| crystal | case | method | remark | energy cost of removing a neutral fluorine atom with all atomic positions fixed [eV] |
|---|---|---|---|---|
| fluorinated monoclinic HfO$_{2}$(001) surface with 7.6 bridging fluorine atoms per square nanometre | recoil ejection of F from the surface, velocity given to the outermost F atom at 50° from the outward normal, random unshadowed azimuth, F-Hf bonds to the surface: 2, 1.06 nm² cell, T = 0 K | HSE06 on r²SCAN geometries | not checked against measurements | 7.09 |